r2SCAN predicts that a single aluminum impurity atom in orthorhombic YMoC₂ in Pnma (remark: it replaces Mo; with a chemical potential of -0.32 eV for the replaced atom) has an E_sol relative to the pure solute element of 1.00 eV.
r2SCAN gives a single chromium impurity atom in hexagonal Ti₅NiSb₃ in P6₃/mcm (remark: it replaces Ni; with a chemical potential of -0.71 eV for the replaced atom) an E_sol relative to the pure solute element of 0.88 eV.
r2SCAN predicts that a single vanadium impurity atom in Ta₂GaC MAX phase in P6₃/mmc (remark: it replaces Ta; with a chemical potential of -0.74 eV for the replaced atom) has an E_sol relative to the pure solute element of -0.59 eV.
r2SCAN predicts that a dilute Rh solute in SrNi4Sn2 in I4/mcm (remark: it replaces Ni; with a chemical potential of 0.0 eV for the replaced atom) has an E_sol relative to the pure solute element of -0.33 eV.
r2SCAN predicts that a single tin impurity atom in L10 iron platinum (remark: it replaces Fe; with a chemical potential of -0.43 eV for the replaced atom) has an E_sol relative to the pure solute element of -0.39 eV.
r2SCAN predicts that a dilute Sn solute in ZrCoGa in P-62m (remark: it replaces Ga; with a chemical potential of -0.96 eV for the replaced atom) has an E_sol relative to the pure solute element of -0.66 eV.
r2SCAN gives a single rhodium impurity atom in cubic Sc₆In₂O in Fm3̄m (remark: it replaces In; with a chemical potential of -1.53 eV for the replaced atom) an E_sol relative to the pure solute element of -1.45 eV.
r2SCAN gives a single tin impurity atom in B2 ruthenium aluminide in Pm3̄m (remark: it replaces Al; with a chemical potential of -1.42 eV for the replaced atom) an E_sol relative to the pure solute element of -0.04 eV.
r2SCAN predicts that a dilute Sn solute in Ba2In in Pnma (remark: it replaces In; with a chemical potential of -1.0 eV for the replaced atom) has an E_sol relative to the pure solute element of -1.95 eV.
r2SCAN predicts that a single ruthenium impurity atom in orthorhombic LaRh₃Si₂ in Imma (remark: it replaces Rh; with a chemical potential of -1.06 eV for the replaced atom) has an E_sol relative to the pure solute element of -0.38 eV.
r2SCAN predicts that a dilute Co solute in Rh in Fm-3m (remark: it replaces Rh) has an E_sol relative to the pure solute element of 0.21 eV, an enthalpy of solution at saturation of 0.27 eV, a misfit volume ΔV of -1.9 Å³ per solute atom and a solute magnetic moment of 2.2 Bohr magnetons.
r2SCAN predicts that a single bismuth impurity atom in tetragonal ZrCuSiAs in P4/nmm (remark: it replaces Si; with a chemical potential of 0.0 eV for the replaced atom) has an E_sol relative to the pure solute element of 1.76 eV.
r2SCAN gives a single germanium impurity atom in hexagonal Zr₆CoGa₂ in P6̄2m (remark: it replaces Ga; with a chemical potential of -1.59 eV for the replaced atom) an E_sol relative to the pure solute element of -2.25 eV.
r2SCAN predicts that a dilute Ta solute in Al in Fm-3m (remark: it replaces Al) has an E_sol relative to the pure solute element of -0.75 eV, an enthalpy of solution at saturation of 0.73 eV, a misfit volume ΔV of 1.6 Å³ per solute atom and an E_bind of the solute with its most strongly bound neighboring vacancy of -0.33 eV.
r2SCAN gives a single arsenic impurity atom in trigonal diiron silicide in P3̄m1 (remark: it replaces Si; with a chemical potential of -0.39 eV for the replaced atom) an E_sol relative to the pure solute element of 1.06 eV.
r2SCAN predicts that a single antimony impurity atom in cubic Ti₇NbN₈ in Fm3̄m (remark: it replaces Nb; with a chemical potential of -1.65 eV for the replaced atom) has an E_sol relative to the pure solute element of 4.82 eV.